First-principles data

PBEsol run on TiSi2O6 in C2, under biaxial strain of +1% in the (100) plane, other dimensions fixed finished: avg. NN distance rNN = 1.647 angstrom, minimum first-shell distance around Ti = 1.802 angstrom, longest Ti–X distance (X = first-shell neighbor) = 1.807 angstrom
PBEsol run on Nb2YLaO8 in C2, shear strain of +2.25% between the [100] and [010] directions finished: avg. NN distance rNN = 1.962 angstrom, minimum first-shell distance around O = 1.847 angstrom, longest O–X distance (X = first-shell neighbor) = 1.932 angstrom